Formula & Symmetry & Case & Functional & Remark & Result \\
\hline
non-crystalline InGaZnO$_4$ formed by cooling at 3 kelvin per picosecond & - & O atom (bonded to 1 In and 3 Zn; to 1 In and 4 Zn without the defect; 2.75 Å from the defect) at an O vacancy holding one H (charge -1; as H on metal; the missing O was bonded to 2 In and 1 Zn; nearest metals In at 1.8 Å, In at 1.9 Å, Zn at 2.2 Å, Ga at 3.3 Å and Zn at 3.5 Å) & HSE06 on r2SCAN geometries & such values missed their lab check; a learned potential made the glass; it may ionize in a larger cell; metals trap two of the electrons, and in HSE06 such forms are almost never as stable as charge +1 & C_Q (e²qQ/h) of ¹⁷O 2.21 MHz \\
an N vacancy near the interface of Al2SiO5 on GaN(0001) & - & 4.1 Å into the GaN from interface 1, the Ga face, (0001), of GaN against Al2SiO5, total charge +2, reaction: H in the N vacancy → the vacancy + H on a nearby anion & DFT (r2SCAN) & one path at one site in one model; not checked against measurements & forward energy barrier 2.19 eV; barrier height for the reverse reaction 1.40 eV; reaction energy 0.79 eV \\
a Si dangling bond (backed by two N and one O) with Sb in place of the Si near the interface of Si4O5N2 on Si(001) & - & 4.1 Å into the amorphous Si4O5N2 from interface 1 & TASK & one site in one model; one charge is only metastable; includes a wider rearrangement of the stack; the same calculation in HSE06 missed its lab check & trap energy E$_T$ − E$_V$ for the 0/-1 transition, referenced to the Si valence band 1.27 eV \\
hafnia & Pca2$_1$ & N$_\text{O}$-Ti$_\text{Hf}$, charge +3, at a 3-fold site of O, C1 symmetry, local vibrational mode: the only one & DFT (r2SCAN) & its lab check passed, but had no case like this; the structure may be metastable in r2SCAN & harmonic ¹⁴N → ¹⁵N isotope shift for the defect N atom -18.8 cm⁻¹ \\
a single In adatom on bare wurtzite ZnO(10-10) & - & - & transition-state theory on HSE06//r2SCAN+rVV10 with r2SCAN+rVV10's prefactor & the same calculation in r2SCAN+rVV10 missed its lab check on barriers; the program warned about an electronic state & hopping rate per path in the easiest direction at 25 °C 1.2e+10 s⁻¹; hopping rate per path in the easiest direction at 100 °C 3.2e+10 s⁻¹ \\
dinickel silicide & Pnma & suspended 1.05 nm diameter [010]-oriented nanowire, Ni$_{20}$Si$_{10}$ per period, 30 atoms in total & DFT (r2SCAN) & not checked against measurements; magnetic here, unlike the bulk, perhaps spuriously & energy per atom relative to the bulk crystal at 0 K 0.602 eV atom⁻¹; effective surface energy γ$_{eff}$ at 0 K (excess energy per nominal area) 2.37 J/m² \\
atomic Cr on single-layer graphene (isolated adatom) & - & - & DFT-PBEsol & the same calculation in r2SCAN+rVV10 missed its lab check on metal adatoms & energy of adsorption from the free atom (negative for stable adsorption) -0.519 eV \\
non-crystalline In–Ga–Zn oxide with [In]:[Ga]:[Zn] = 1:3:6 & - & O atom (bonded to 1 Ga and 3 Zn; 2.83 Å from the defect) at an O vacancy holding one H (charge -1; as H on metal; the missing O was bonded to 2 Ga and 2 Zn; nearest metals Zn at 1.8 Å, Zn at 2.2 Å, Ga at 2.7 Å, Ga at 3.1 Å and Ga at 3.4 Å) & LAK on r2SCAN geometries & such values missed their lab check; a learned potential made the glass; it may ionize in a larger cell; metals trap two of the electrons, and in HSE06 such forms are almost never as stable as charge +1; the sign means little, as η is near 1 & C_Q (e²qQ/h) of ¹⁷O -2.01 MHz \\
amorphous In-Zn mixed oxide with a molar In-to-Zn ratio of 1:2 & - & O atom (bonded to 2 In and 2 Zn at 1.87 to 2.17 Å), defect-free, melt-quenched sample 4 & r2SCAN with semicore states & such values missed their lab check; a learned potential made the glass & C_Q (e²qQ/h) of ¹⁷O 0.97 MHz \\
amorphous In-Ga mixed oxide with a molar In-to-Ga ratio of 1:5 & - & O atom (bonded to 3 Ga at 1.86 to 1.96 Å) (the higher in coupling of 2 such), defect-free, melt-quenched sample 7 & r2SCAN with semicore states & such values missed their lab check; a learned potential made the glass & C_Q (e²qQ/h) of ¹⁷O 6.32 MHz \\
amorphous In-Ga mixed oxide with a molar In-to-Ga ratio of 3:1 & - & In atom (with a share of the trapped electrons; neighbours O at 2.14, 2.16, 2.33 and 2.48 Å; nearest metal In at 2.90 Å; 4.56 Å from the defect) at interstitial H (charge -1; as a hydroxyl; nearest metals Ga at 2.4 Å, In at 2.4 Å, In at 2.5 Å, In at 2.7 Å and In at 3.5 Å) & HSE06 on r2SCAN geometries & such values missed their lab check, which had only other elements; a learned potential made the glass; metals trap two of the electrons, and in HSE06 such forms are almost never as stable as charge +1; includes a lasting rearrangement of the glass & ¹¹⁵In NQCC (C_Q) -439 MHz; asymmetry parameter η of the electric field gradient tensor 0.23 \\
H/Si(100)-(2×1) with H-Si-Si-H dimers & - & etch step (*Si)2(*SiH)SnH + H(g) → (*Si)(*SiH)SnH2 + *Si• (H• breaking the Sn-Si back bond, from the Sn side; Sn in place of the reacting Si atom), cell area 1.18 nm² & r2SCAN+rVV10 & its k-points omit Γ, so the gap may be too wide & computed energy gap E$_g$ of the thin slab with its surface states prior to the reaction 1.66 eV; computed band gap of the thin slab with adsorbed products, including surface states 0.76 eV \\
iridium oxide & P4$_2$/mnm & Cr$_\text{Ir}$ & optB86b-vdW on r2SCAN geometries & not checked against measurements & dissolution energy of Cr with elemental bulk Cr and Ir as reference states -3.36 eV \\
the gas-phase protolysis Rh(CH2CHCH2)(CO)2 + CH3CH2OH → Rh(CH3CH2O)(CO)2 + CH3CHCH2 & - & - & CCSD(T)//ωB97X-D3(BJ) & the same calculation in ωB97M-V missed its lab check on transition metals' reaction enthalpies & enthalpy change from reactants to products at 298 K 81.4 kJ mol⁻¹ \\
intermediate complex in the gas-phase insertion reaction of WF$_6$ with GeH$_2$ forming W(GeH$_2$F)F$_5$ & - & singlet state, after bond formation but before bond cleavage & ωB97X-D3(BJ) & - & scissile W–F bond distance 2.26 angstrom; W-F MBO (bond broken on reaction) 0.33; separation of the tungsten and germanium atoms between which the reaction forms a bond 2.55 angstrom; Mayer bond order of the W–Ge bond formed in the reaction 0.87; separation of the germanium and fluorine atoms between which the reaction forms a bond 1.85 angstrom; Mayer bond order of the Ge–F bond formed in the reaction 0.61 \\
galena (lead(II) sulfide) & Fm-3m & P$_\text{Pb}$ & DD-RSH-CAM & this method missed its lab check & highest stable defect charge state 1 e; lowest stable defect charge state 0.00 e \\